Calculated properties

Compound & System & Theory & Remark & Harmonic frequency [cm^-1] & Harmonic band position after H → D exchange [cm^-1] \\
\hline
amorphous SiO2 with 4.1 OH per nm² & band of the Si-O stretch of O bonded to Hf and Si (mixed with the symmetric Hf-O stretch of O bonded to Hf and Si; motion of the slab's own bonds; the higher in wavenumber of 2 such; one mode per cell) at the reacting site after the step (O)2HfCl2* + H2O → (O)2HfCl(OH)* + HCl (earlier: HfCl4 binds at O-H and loses Cl as HCl, then the grafted group loses Cl as HCl to another O-H), 1.5 nm² cell & r²SCAN+rVV10 & such values missed their lab check in r2SCAN+rVV10; one small patch, and a learned potential made the glass; the product may have lower forms & 1127 & 1126 \\